First-principles data

formula & symmetry & case & functional & remark & result \\
\hline
GeSe$_{2}$ in non-crystalline form & - & reaction Ge-Se + HF → Ge-F + H-Se of one molecule with one Ge-Se bond, scission of a representative 2.41 Å bond, with 4 Se around the attacked germanium and 2 Ge subtending 103° at the leaving selenium & PBE0-D3(BJ) on r2SCAN+rVV10 geometries & barely checked against measurements; a learned potential made the glass; probably about 0.2 eV too low, to judge by coupled cluster on molecules; includes a lasting rearrangement of the glass; a higher saddle may lie on the way & E$_{TS}$ (vs. free gas + empty glass) 1.22 eV \\
am-SiO$_{2}$ with a surface OH concentration of 4.1 per nm² & - & surface O atom (bonded to Si, and to Ti of the adsorbate; 0.5 Å below the adsorbate-free surface's top heavy atom; one of 2 alike) beside the adsorbed product of the step O-H* + O-TiI3* → (O)2TiI2* + HI (earlier: TiI4 binds at O-H and loses I as HI), coverage 0.69 × 10¹⁴ cm⁻² & r2SCAN ΔSCF on r2SCAN+rVV10 geometries & its lab check passed, but had no case like this; one small patch, and a learned potential made the glass; the surface is metastable, as it has a lower form; the product may have lower forms & O 1s BE (vs. E$_{vac}$ of the adsorbate-free surface, one-point calibration to experiment) 537.31 eV; binding energy offset of the oxygen 1s photoemission peak from the substrate's own peak -0.90 eV; initial-state component of the O 1s binding energy shift with respect to the substrate line 0.07 eV; O 1s XPS shift due to final-state effects, measured from the substrate's own peak -0.97 eV \\
carbon-doped GaP (F-43m) with a dopant concentration of 7.7×10²⁰ atoms/cm³ (3.12% of the phosphorus replaced) & - & periodic dopants in charge state q = 0, undoped lattice parameters from r2SCAN, w/o SOC & LAK on r2SCAN geometries & not checked against measurements & Fermi level position below the VBM in a rigid-band model of the undoped host with the same number of holes 0.208 eV; Fermi-level DOS of the undoped crystal in the rigid-band approximation (RBA) at the same hole density p 5.7e+21 per eV per cm³ \\
RuTi & Pm-3m & vacancy-mediated Os diffusion, substitutional on the Ru site, paired with V_Ru & r²SCAN & not checked against measurements & solute–vacancy binding energy (positive = attractive) 0.05 eV \\